Computed values

Compound	System	Functional	Remark	Result
amorphous InGaZnO_x (In/Ga/Zn molar ratio 1/4/1)	Ga atom (neighbours O at 1.89, 1.93, 1.95, 2.01 and 2.28 Å; H at 1.77 Å; nearest metal Ga at 2.97 Å; 1.77 Å from the defect) at interstitial H (charge -1; as H on metal; nearest metals Ga at 1.8 Å, In at 1.9 Å, Ga at 2.2 Å, Ga at 3.2 Å and Ga at 3.3 Å)	HSE06 on r²SCAN geometries	such values missed their lab check; a learned potential made the glass; usually not the lowest form at this charge; includes a lasting rearrangement of the glass	⁷¹Ga quadrupolar coupling constant C_Q 17.0 MHz; asymmetry parameter η of the electric field gradient tensor 0.43
amorphous Ga<sub>2</sub>O<sub>3</sub>	Ga atom (bonded to 5 O at 1.83 to 2.25 Å), defect-free, melt-quenched sample 5	LAK on r²SCAN geometries	such values missed their lab check; a learned potential made the glass	⁷¹Ga quadrupolar coupling constant C_Q -19.7 MHz
amorphous Ga-Zn-O with Ga:Zn = 2:1	Ga atom (bonded to 5 O; to 4 O without the defect; 3.68 Å from the defect) at an O vacancy with one H 3.6 Å away (charge -1; as H on metal; the missing O was bonded to 2 Ga and 1 Zn; the metals nearest to the vacant site are Ga at 1.5 Å, Ga at 1.6 Å, Zn at 2.1 Å, Ga at 3.2 Å and Ga at 3.2 Å)	r2SCAN meta-GGA	such values missed their lab check; a learned potential made the glass; metals trap two of the electrons; includes a lasting rearrangement of the glass	⁷¹Ga quadrupolar coupling constant C_Q 16.4 MHz; asymmetry parameter η of the electric field gradient tensor 0.59
amorphous Ga-Zn-O with Ga:Zn = 5:1	Ga atom (with a share of the trapped electrons; neighbours O at 1.85, 1.86 and 1.90 Å; nearest metal Ga at 2.39 Å; 3.2 Å from the defect) at interstitial H (charge -1; as a hydroxyl; nearest metals Ga at 2.5 Å, Ga at 2.5 Å, Ga at 2.5 Å, Zn at 2.6 Å and Ga at 3.2 Å)	LAK on r²SCAN geometries	such values missed their lab check; a learned potential made the glass; metals trap two of the electrons	⁷¹Ga quadrupolar coupling constant C_Q -23.2 MHz; asymmetry parameter η of the electric field gradient tensor 0.69